Q: What does TASK on r2SCAN geometries give for InAs (F-43m) with 6.25% of the In atoms replaced by Tl (1.1×10²¹ cm⁻³) (ordered neutral dopants, r2SCAN+rVV10 lattice parameters of the pristine host, spin-orbit coupling neglected) (remark: the same calculation in HSE06 missed its lab check)?
A: The calculated doping-induced band gap change between the host-like band edges is -0.138 eV.

Task: estimate the r2SCAN+rVV10//rev-vdW-DF2 result for CH2NCH2 adsorbed on Cu(111) (remark: the same calculation in rev-vdW-DF2 missed its lab check).
Answer: E_form (ref. CH4(g), NH3(g), H2(g)) 3.22 eV

Q: What does HSE give for Co at an interstitial site (Co_i) in monoclinic HfO2 (P2_1/c) (charge +1, spin 1, about Ci symmetry, nucleus: O with 1 Co at 2.04 Å and 3 Hf at 2.11 to 2.15 Å, 2.04 Å from the atom with the most spin, mean of 2 alike)?
A: The site-projected net spin of p character (PAW sphere) is 0.021 electrons.

Task: estimate the ωB97M-V//ωB97X-D3(BJ) result for the gas-phase dissociative ionization e⁻ + MoO(Me-amd) → MoO + Me-amd⁺ (rearranged) + 2 e⁻ (Me-amd: N,N'-dimethylacetamidinato) (remark: not checked against measurements).
Answer: reaction threshold energy from thermochemistry at 0 K 12.78 eV

Q: What does r²SCAN give for an O atom (bonded to 1 In and 2 Ga; 2.94 Å from the defect) at an O vacancy holding one H (charge -1; as H on metal; the missing O was bonded to 2 In, 1 Ga and 1 Zn; nearest metals Zn at 1.8 Å, In at 1.8 Å, Ga at 1.9 Å, In at 2.7 Å and Ga at 3.3 Å) in melt-quenched amorphous InGaZnO4 (quench rate 270 K/ps) (remark: such values missed their lab check; a learned potential made the glass; it may ionize in a larger cell; metals trap two of the electrons, and in HSE06 such forms are almost never as stable as charge +1; includes a lasting rearrangement of the glass)?
A: The ¹⁷O quadrupole coupling constant (C_Q) is 5.98 MHz and the EFG asymmetry parameter η is 0.50.

Task: estimate the ωB97M-V//r2SCAN+rVV10 result for SiCl4 adsorbed on fluorinated hexagonal La2O3(0001), with 15.0 F per nm² (non-dissociative adsorption, θ = 0.83 nm⁻²) (remark: not checked against measurements; one of several forms of this termination; the surface is metastable, as it has a lower form).
Answer: adsorbate binding energy E_b (more negative = stronger binding) -0.64 eV

Task: estimate the ωB97M-V//ωB97X-D3(BJ) result for the dissociation of gas-phase TaCl5(CO)⁺ into TaCl4(CO)⁺ and Cl (remark: not checked against measurements).
Answer: D(0 K) 0.69 eV

Task: estimate the PBE0-D3(BJ) on r2SCAN+rVV10 geometries result for the reaction P-O + NH3 → P-NH2 + H-O of one molecule with one P-O bond in phosphosilicate glass with one P to eight Si (modelled as Si32P4O74) (at one 1.59 Å bond picked for a low transition state, with the attacked P bonded to 4 O, and the leaving O to 2 P at an angle of 132° to the bond) (remark: the glass is a bond-switching model).
Answer: calculated band gap E_g at Γ of the pristine host (no molecule present) 7.79 eV, calculated Γ–Γ gap of the periodic cell at the reactant-complex geometry 6.67 eV and calculated HOMO–LUMO gap of the product cell at Γ 7.38 eV